Simulation summary

Formula  Case  Method  Remark  Result
clean Cu(111) surface  reaction Ru(PhEt)(Et-chd) → Ru(PhEt)* + Et-chd* (Ru(PhEt)(Et-chd) = (1-ethyl-1,4-cyclohexadiene)(ethylbenzene)ruthenium) at a full inhibitor layer of acetylacetone (enol) (bound by Hacac → C5H7O2* + ½ H2; 2.7 per nm²), less one molecule per cell,, 1.48 nm² cell  optB88-vdW//r²SCAN+rVV10  not checked against measurements; from a constrained structure, not a true saddle; the inhibitors move aside, over an unknown barrier; the top may be a constrained point on the way into the layer  transition-state energy (relative to the separated reactants) -0.01 eV; shift of the transition-state energy by the inhibitor (inhibited less uninhibited surface, each at its best site) 0.17 eV
H-passivated Si(110) with a single H bonded to every outermost Si atom  reaction Si-H* + Hf(NEtMe)4 → Si-Hf(NEtMe)3* + HNEtMe (Hf(NEtMe)4 = tetrakis(ethylmethylamido)hafnium), 1.25 nm² cell, gas at 10 Pa  transition-state theory on rev-vdW-DF2//r²SCAN+rVV10  this method missed its lab check on sticking probabilities; a higher saddle may lie on the way  log10 of the reaction probability per collision (250 °C) -7.4